DFT results

amorphous In-Ga-Zn oxide (In:Ga:Zn = 3:1:1), O atom (bonded to 3 In and 1 Zn; 3.81 Å from the defect) at interstitial H (charge -1; as a hydroxyl; nearest metals In at 2.4 Å, In at 2.7 Å, In at 2.7 Å, In at 3.0 Å and Ga at 3.2 Å) / HSE06 on r2SCAN geometries (remark: such values missed their lab check; a learned potential made the glass; the structure isn't a minimum in HSE06; it may ionize in a larger cell; metals trap two of the electrons, and in HSE06 such forms are almost never as stable as charge +1) / ¹⁷O quadrupolar coupling constant C_Q 1.91 MHz
wurtzite GaN, Ir interstitial, charge +3, atom: Ga with 4 N at 1.81 to 2.10 Å and 1 Ir at 2.33 Å, 2.3 Å from the defect / r2SCAN meta-GGA / ground-state Bader charge of Ga 1.58 e / Δq_Bader(Ga) relative to the pristine bulk -0.03 e
amorphous In-Ga-Zn oxide (In:Ga:Zn = 2:3:1), O atom (of a hydroxyl; neighbours Ga at 1.87 Å (which has 4 O), Ga at 2.26 Å (5 O), In at 2.32 Å (6 O); H at 0.993 Å; 0.99 Å from the defect) at interstitial H (charge +1; as a hydroxyl; nearest metals Zn at 2.3 Å, Zn at 2.4 Å, Ga at 2.4 Å, Ga at 2.5 Å and In at 3.0 Å) / HSE06 on r2SCAN geometries (remark: such values missed their lab check; a learned potential made the glass) / ¹⁷O quadrupolar coupling constant C_Q -4.40 MHz / asymmetry ηQ of the quadrupole coupling tensor 0.69
amorphous In-Ga oxide (In:Ga = 1:2), O atom (bonded to 2 In and 1 Ga; 3.06 Å from the defect) at interstitial H (charge -1; as a hydroxyl; nearest metals Ga at 2.5 Å, Ga at 2.6 Å, In at 2.6 Å, Ga at 2.8 Å and In at 2.8 Å) / HSE06 on r2SCAN geometries (remark: such values missed their lab check; a learned potential made the glass; metals trap two of the electrons, and in HSE06 such forms are almost never as stable as charge +1; includes a lasting rearrangement of the glass) / ¹⁷O quadrupolar coupling constant C_Q 6.40 MHz